According to SevenNet-l3i5 (machine-learned potential), SrIrO₆I in #149 has a wavenumber of the lowest-lying optical phonon at the Brillouin zone centre (negative if imaginary) of -113.3 cm^-1.

According to DFT-LDA, ordered Ba₀.₅Sr₀.₅MoO₄ in #6 (+1.6% biaxial strain in the (100) plane) has an E_strain of 1.262 meV per atom and an average in-plane stress (tensile positive) of 0.878 GPa.

According to vdW-DF3-opt1, La₂Se₃ in #11 (remark: doubtful: it includes the strain energy of another functional's geometry) has an enthalpy of formation of -2.0 eV atom⁻¹. When La2Se3 (cubic, I-43d) is measured, the formation enthalpy is -933 kJ/mol (298 K).

At the PET-MAD-S 1.6 (machine-learned potential) level, YPt₂Sn in #225 (remark: without LO-TO splitting) shows a highest-frequency Γ mode without LO–TO splitting of 170 cm^-1.